With RPBE//rev-vdW-DF2, we obtain for the Langmuir–Hinshelwood step cyclo[C(C(CH₂)(CH₃))CHCHC(CH₂)CHCH](a) + O(a) → cyclo[C(C(CH)(CH₃))CHCHC(CH₂)CHCH](a) + OH(a) over Ru(0001) an activation barrier from the separately adsorbed reactants of 1.50 eV.
With optB88-vdW//rev-vdW-DF2, we obtain for the reaction Mo((CH3)3CN)2Cl2* + Al* → Mo((CH3)3CN)2Cl* + AlCl* on Mo(110) (remark: the same calculation in rev-vdW-DF2 missed its lab check; the barrier may be far too high, as the path may not begin at the reactant's lowest pose; an earlier saddle may be higher) an activation barrier from the separately adsorbed reactants of 0.66 eV.
Calculations on the reaction of adsorbed cyclo[CCH₂CH₂CHCCHCH₂CH] with adsorbed O to adsorbed cyclo[CCCH₂CH₂CCHCH₂CH] and OH on Ir(111) with RPBE//rev-vdW-DF2 yield an activation barrier from the separately adsorbed reactants of 1.35 eV.
Calculations on the reaction Al(CH3)2* + RhCl3* → Al(CH3)2Cl* + RhCl2* on Rh(111) with optB88-vdW//rev-vdW-DF2 (remark: the same calculation in rev-vdW-DF2 missed its lab check; close to its periodic image, so may depend on the cell's size; only an estimate, as no saddle converged) yield an activation barrier from the separately adsorbed reactants of 0.02 eV.